DFT results

## cubic spinel zinc gallate, F-on-O substitution (FO)
a hydrogen-like model (on r2SCAN's band mass) results
remark: a hydrogen-like estimate
deepest defect transition level measured from the nearer of the VBM and CBM (HSE06): 0.03 eV
impurity donor depth below the bottom of the conduction band with the HSE06 hybrid functional: 0.03 eV

## Zr3C2Sb2 (space group R-3m)
r2SCAN meta-GGA results
cell volume per atom: 19.7 Å3/atom

## HfSn3 (space group P42/mnm)
DFT (PBEsol) results
mass per unit volume: 8.26 g/cm^3
signed distance to the hull of all other phases (positive above): 134 meV/atom
N(E$_F$): 0.38 per eV per atom

## ScIrAl4GeSi (space group R3m)
r2SCAN meta-GGA results
incompressibility: 101 GPa